compound, space group, case, method, remark, result
4H-SiC, P63mc, "Be on C's site, 4H polytype, charge +2, on the C site with 4 Si at 1.89 Å", r²SCAN, such values missed their lab check, initial-state C 1s binding-energy shift from the perfect crystal (one atom 3.3 Å from the defect's centre) 0.69 eV; initial-state C 1s binding-energy shift from the perfect crystal (one atom 3.7 Å from the defect's centre) 1.01 eV
diamond (carbon), -, "sulfur-oxygen pair (SC–OC), q = +2", r²SCAN, such values missed their lab check; one k-point can split like atoms by about 0.3 eV, "initial-state C 1s binding-energy shift from the perfect crystal (mean over 3 atoms 1.9 Å from the defect's centre) 3.55 eV; initial-state C 1s binding-energy shift from the perfect crystal (mean over 3 atoms 2.3 Å from the defect's centre) 2.28 eV; initial-state C 1s binding-energy shift from the perfect crystal (mean over 2 atoms 2.6 Å from the defect's centre) 1.93 eV; initial-state C 1s binding-energy shift from the perfect crystal (mean over 3 atoms 3.1 Å from the defect's centre) 1.44 eV; initial-state C 1s binding-energy shift from the perfect crystal (mean over 3 atoms 3.5 Å from the defect's centre, the lower in value of 2 sorts there) 1.32 eV; initial-state C 1s binding-energy shift from the perfect crystal (mean over 2 atoms 3.5 Å from the defect's centre, the higher in value of 2 sorts there) 1.47 eV"